Computed values

HSE06 gives MgRu2As2 (I4/mmm) a theoretical bandgap of 0.00 eV.

r²SCAN predicts that NiRhIn₂ (P4/mmm) has an occupation n_3d per Ni atom of 9.0, a Ni 3d-band center vs. E_F (occupied states) of -1.66 eV, an occupation n_4d per Rh atom of 8.5, a Rh 4d-band center vs. E_F (occupied states) of -2.57 eV, an occupation n_5s per In atom of 1.0 and an In 5s-band center vs. E_F (occupied states) of -6.87 eV.

r²SCAN predicts that Pd9AgAl2 (P4/mmm) has an average Bader volume of Pd of 16.5 Å³, an average Bader volume of Ag of 15.0 Å³ and an average Bader volume of Al of 7.0 Å³.

HSE06 predicts that KSn2MoF8 (P-1) has a theoretical bandgap of 3.40 eV.